DFT results

Within r²SCAN with HSE06 band edges, VGe2 on c-BN(110) (remark: this method failed its lab check) is found to have an n-type Schottky barrier of 2.83 eV and a p-type Schottky barrier of 2.95 eV.
Within r²SCAN+rVV10 with HSE06 band edges, PbWO₄ (101) (scheelite type) with a Co (0001) overlayer is found to have an n-type Schottky barrier of 1.92 eV.
Within r²SCAN+rVV10 with HSE06 band edges, a tetragonal FePt (001)/cubic CdSe (100) stack (remark: this method failed a lab check: a barrier's change between two metals on one substrate) is found to have an n-type Schottky barrier of 0.43 eV and a p-type Schottky barrier of 0.96 eV.
Within r²SCAN with HSE06 band edges, V in contact with H-terminated diamond (110) (remark: this method failed its lab check) is found to have an n-type Schottky barrier of 4.85 eV and a p-type Schottky barrier of 0.45 eV.
I41md TaAs(101) on P21/m V2O5(001) was studied in r²SCAN+rVV10 with HSE06 band edges (remark: this method failed a lab check: a barrier's change between two metals on one substrate), where its n-type Schottky barrier equals 0.29 eV and its p-type Schottky barrier equals 2.54 eV.
Within r²SCAN+rVV10 with HSE06 band edges, an orthorhombic YGe₃ (010)/orthorhombic LaAsTe (001) stack (remark: this method failed a lab check: a barrier's change between two metals on one substrate) is found to have an n-type Schottky barrier of -0.17 eV and a p-type Schottky barrier of 0.62 eV.
Within r²SCAN+rVV10 with HSE06 band edges, a Ti₂CCl₂ contact to single-layer WSSe (S side down) (remark: this method failed a lab check: a barrier's change between two contacts, against spectra) is found to have an n-type Schottky barrier of 0.733 eV and a p-type Schottky barrier of 1.197 eV.
a tetragonal Mn₂Au (001)/tetragonal AgTcO₄ (001) stack was studied in r²SCAN+rVV10 with HSE06 band edges (remark: this method failed a lab check: a barrier's change between two metals on one substrate), where its n-type Schottky barrier equals 0.16 eV and its p-type Schottky barrier equals 2.35 eV.
ZrO₂ (001) (tetragonal zirconia structure) with a Mo (110) overlayer was studied in r²SCAN+rVV10 with HSE06 band edges, where its n-type Schottky barrier equals 1.24 eV.
Within r²SCAN with HSE06 band edges, HfGa2 on 4H-SiC(0001) (remark: this method failed its lab check) is found to have an n-type Schottky barrier of 0.97 eV and a p-type Schottky barrier of 2.17 eV.
a rhombohedral Bi₃Se₄ (0001)/orthorhombic GeS (100) stack was studied in r²SCAN+rVV10 with HSE06 band edges (remark: this method failed a lab check: a barrier's change between two metals on one substrate), where its n-type Schottky barrier equals 1.16 eV and its p-type Schottky barrier equals 0.53 eV.
Within r²SCAN+rVV10 with HSE06 band edges, a TaN (112̄0) (P6̄m2)/monoclinic NiPS₃ (001) stack (remark: this method failed a lab check: a barrier's change between two metals on one substrate) is found to have an n-type Schottky barrier of 0.99 eV and a p-type Schottky barrier of 2.00 eV.
Within r²SCAN with HSE06 band edges, Re in contact with α-Ga₂O₃ (112̄0) (remark: this method failed its lab check) is found to have an n-type Schottky barrier of 0.42 eV and a p-type Schottky barrier of 4.20 eV.
Within r²SCAN+rVV10 with HSE06 band edges, Sc₂Si₂O₇ (111) (thortveitite type) with a Pd (111) overlayer is found to have an n-type Schottky barrier of 2.72 eV.
Within r²SCAN with HSE06 band edges, PtGe on Ga2AsP(110) (remark: this method failed a lab check: a barrier's change between two contacts on one III–V crystal; this method failed a lab check: a barrier's change between two nitrides or other such compounds on Si or Ge) is found to have an n-type Schottky barrier of 1.38 eV and a p-type Schottky barrier of 0.43 eV.
LaGaO₃ (120) (orthorhombic perovskite type) with a Zn (0001) overlayer was studied in r²SCAN+rVV10 with HSE06 band edges, where its n-type Schottky barrier equals 2.07 eV.
LiTaO₃ (112̄0) (lithium niobate type) with a Mo (110) overlayer was studied in r²SCAN+rVV10 with HSE06 band edges, where its n-type Schottky barrier equals 1.11 eV.
Within r²SCAN+rVV10 with HSE06 band edges, I41/amd Sn(101) on Cmce P(010) (remark: this method failed a lab check: a barrier's change between two metals on one substrate) is found to have an n-type Schottky barrier of 0.21 eV and a p-type Schottky barrier of 0.18 eV.
Within r²SCAN with hybrid band edges, the InSb/BeO₀.₆₁N₀.₂₆ interface (remark: a learned potential made the glass; this method failed its lab check) is found to have an electron injection barrier of 4.282 eV and a hole injection barrier of 2.287 eV.
Re₂P in contact with 6H-SiC (0001̄) was studied in r²SCAN with HSE06 band edges (remark: this method failed its lab check), where its n-type Schottky barrier equals 1.34 eV and its p-type Schottky barrier equals 1.57 eV.
the InAs/Si₀.₉Al₀.₁O₁.₉₅ interface was studied in r²SCAN with hybrid band edges (remark: a learned potential made the glass; this method failed its lab check), where its electron injection barrier equals 5.261 eV and its hole injection barrier equals 3.821 eV.
La-terminated La₂SiO₅ (010) (X1 oxyorthosilicate type) with a Cr (110) overlayer was studied in r²SCAN+rVV10 with HSE06 band edges, where its n-type Schottky barrier equals 2.05 eV.
InTaO₄ (010) (wolframite type) with a Re (0001) overlayer was studied in r²SCAN+rVV10 with HSE06 band edges, where its n-type Schottky barrier equals 1.61 eV.
Within r²SCAN with hybrid band edges, the GaN/B₀.₈Hf₀.₂O₁.₆ interface (remark: a learned potential made the glass; this method failed a lab check: barrier for electrons) is found to have an electron injection barrier of 4.123 eV.
Within r²SCAN with HSE06 band edges, AuCu₃ in contact with SiGe (110) (remark: this method failed its lab check) is found to have an n-type Schottky barrier of 0.70 eV and a p-type Schottky barrier of 0.34 eV.
Within r²SCAN+rVV10 with HSE06 band edges, ThO₂ (111) (fluorite type) with a Ba (110) overlayer is found to have an n-type Schottky barrier of 1.05 eV.
Within r²SCAN with HSE06 band edges, Na on AlSb(110) (remark: this method failed a lab check: a barrier's change between two contacts on one III–V crystal; this method failed a lab check: a barrier's change between two nitrides or other such compounds on Si or Ge) is found to have an n-type Schottky barrier of 0.66 eV and a p-type Schottky barrier of 0.91 eV.
Within r²SCAN+rVV10 with HSE06 band edges, Y₂O₃ (110) (bixbyite type) with a W (110) overlayer is found to have an n-type Schottky barrier of 1.94 eV.
GdSi in contact with AlAs (110) was studied in r²SCAN with HSE06 band edges (remark: this method failed a lab check: a barrier's change between two contacts on one III–V crystal; this method failed a lab check: a barrier's change between two nitrides or other such compounds on Si or Ge; 4f levels left out), where its n-type Schottky barrier equals 1.22 eV and its p-type Schottky barrier equals 0.77 eV.
In experiments on In on CdTe, the Schottky barrier for electrons is 0.69 eV (300 K, n-type; average where reported values spread). In on CdTe(110) was studied in r²SCAN with HSE06 band edges (remark: this method failed a lab check: a barrier's change between two contacts on one III–V crystal; this method failed a lab check: a barrier's change between two nitrides or other such compounds on Si or Ge), where its n-type Schottky barrier equals 0.07 eV and its p-type Schottky barrier equals 1.17 eV.
Ni₂Ge in contact with InGaAs₂ (110) was studied in r²SCAN with HSE06 band edges (remark: this method failed a lab check: a barrier's change between two contacts on one III–V crystal; this method failed a lab check: a barrier's change between two nitrides or other such compounds on Si or Ge), where its n-type Schottky barrier equals -0.18 eV and its p-type Schottky barrier equals 0.70 eV.
Within r²SCAN with HSE06 band edges, AuGa in contact with 6H-SiC (0001̄) (remark: this method failed its lab check) is found to have an n-type Schottky barrier of 1.98 eV and a p-type Schottky barrier of 0.93 eV.